[In(H2O)6]^3+ + C2H2O2S^2- = [In(C2H2O2S)(H2O)4]^+ + 2 H2O (aqueous), ligand, in any protonation state: thioglycolate
functional: PBE0-D3(BJ)/SMD//B3LYP-D4 with 12 explicit outer waters
remark: the same calculation in ωB97M-V/SMD missed its lab check; the method's mean absolute error on like measurements is 2.2 log units
log10 K_assoc at T = 25 °C: 18.1

reaction [Pb(H2O)6]²⁺ + NO3⁻ ⇌ [Pb(NO3)(H2O)4]⁺ + 2 H2O in aqueous solution, ligand, in any protonation state: nitrate
functional: LC-ωPBE-D3(BJ)/SMD//B3LYP-D4 with no outer waters
remark: the same calculation in ωB97M-V/SMD missed its lab check; the method's mean absolute error on like measurements is 8.8 log units
log10 K_assoc at T = 25 °C: 0.9

conversion of [Cu(H2O)4]⁺ plus C2H3N3 to [Cu(C2H3N3)(H2O)2]⁺ plus 2 H2O in aqueous medium, ligand, in any protonation state: 1,2,3-triazole
functional: LC-ωPBE-D3(BJ)/SMD//B3LYP-D4 with no outer waters
remark: the same calculation in ωB97M-V/SMD missed its lab check; the method's mean absolute error on like measurements is 8.8 log units
log10 K_assoc at T = 25 °C: 6.8

complexation reaction [CoCl2(H2O)4] + Cl⁻ ⇌ [CoCl3(H2O)3]⁻ + H2O in aqueous solution
functional: PBE0-D3(BJ)/SMD//B3LYP-D4 with no outer waters
remark: the same calculation in ωB97M-V/SMD missed its lab check; the method's mean absolute error on like measurements is 8.8 log units
log10 K_assoc at T = 25 °C: 4.8

reaction [Co(H2O)6]²⁺ + NO2⁻ ⇌ [Co(NO2)(H2O)4]⁺ + 2 H2O in aqueous solution, ligand, in any protonation state: nitrite
functional: ωB97M-V/C-PCM//B3LYP-D4 with no outer waters
remark: the same calculation in ωB97M-V/SMD missed its lab check
log10 K_assoc at T = 25 °C: 6.7

[Ga(H2O)6]³⁺(aq) + C2H8N2(aq) ⇌ [Ga(C2H8N2)(H2O)4]³⁺(aq) + 2 H2O, ligand, in any protonation state: ethylenediamine
functional: ωB97M-V/C-PCM//B3LYP-D4 with no outer waters
remark: the same calculation in ωB97M-V/SMD missed its lab check
log10 K_assoc at T = 25 °C: 22.6

aqueous equilibrium [In(H2O)6]³⁺ + C2H4O7P2⁴⁻ ⇌ [In(C2H5O7P2)(OH)(H2O)3]⁻ + 2 H2O, ligand, in any protonation state: 1-hydroxyethane-1,1-diphosphonate
functional: LC-ωPBE-D3(BJ)/SMD//B3LYP-D4 with no outer waters
remark: the same calculation in ωB97M-V/SMD missed its lab check; the method's mean absolute error on like measurements is 8.8 log units
log10 K_assoc at T = 25 °C: 48.3

solution-phase equilibrium C3H2O4²⁻ + [Hg(H2O)6]²⁺ ⇌ [Hg(C3H3O4)(OH)(H2O)2]⁰ + 3 H2O (solvent: water), ligand, in any protonation state: malonate
functional: r²SCAN-D4/SMD//B3LYP-D4 with 12 explicit outer waters
remark: the same calculation in ωB97M-V/SMD missed its lab check; the method's mean absolute error on like measurements is 1.9 log units
log10 K_assoc at T = 25 °C: 4.9